Calculated properties

RhCp(CO)2 adsorbed on Rh(111) precovered with 5.7 NH per nm², 1.57 nm² surface supercell / rev-vdW-DF2 / shortest bond from adsorbate Rh to surface Rh: 2.70 angstrom / shortest C-Rh distance (adsorbate C, surface Rh): 1.95 angstrom / maximum Rh-C bond length within the adsorbate: 2.38 angstrom / d_max(C-C) within the adsorbate: 1.44 angstrom / d_C–O of the adsorbed species: 1.19 angstrom